| Compound | Space group | Functional | Result | observed |
|---|---|---|---|---|
| Y$_2$Cs$_3$I$_9$ | P$\bar{3}$m1 | r²SCAN | density 4.29 g/cc; signed distance to the hull of all other phases (positive above) 17 meV atom⁻¹; E$_{coh}$ 3.27 eV per atom | - |
| SmOsGe | I4/mmm | r²SCAN | density 11.05 g/cc; signed distance to the hull of all other phases (positive above) 15 meV atom⁻¹; N(E$_F$) 0.25 per eV per atom | - |
| Ti$_2$O$_3$ (titanium(III) oxide) | Cc | r²SCAN+U | density 4.22 g/cc; signed distance to the hull of all other phases (positive above) 65 meV atom⁻¹ | Ti2O3 (R-3c): density = 4.486 g/cm³ (298 K) |
| Mo$_4$Cs$_5$AsO$_{16}$ | P$\bar{1}$ | r²SCAN | density 4.29 g/cc; signed distance to the hull of all other phases (positive above) 24 meV atom⁻¹; E$_{coh}$ 5.00 eV per atom | - |
| Cu$_2$SrGeSe$_4$ | P3$_1$21 | r²SCAN+rVV10 | density 5.29 g/cc; signed distance to the hull of all other phases (positive above) 23 meV atom⁻¹; E$_{coh}$ 3.93 eV per atom | Cu2SrGeSe4 (orthorhombic, Ama2): density = 5.279 g/cm³ (single crystal, from X-ray cell) |
| Fe$_2$BaB$_2$ | I4/mmm | r²SCAN | density 5.76 g/cc; E$_{coh}$ 4.81 eV per atom; N(E$_F$) 0.544 per eV per atom | - |
| Cs2AuF | Pnma | r²SCAN+rVV10 | density 5.85 g/cc; signed distance to the hull of all other phases (positive above) 62 meV atom⁻¹; E$_{coh}$ 3.12 eV per atom | - |
| Al$_{17}$CuCa$_7$Se$_{32}$ | P1 | r²SCAN | density 3.82 g/cc; signed distance to the hull of all other phases (positive above) 42 meV atom⁻¹; E$_{coh}$ 4.10 eV per atom | - |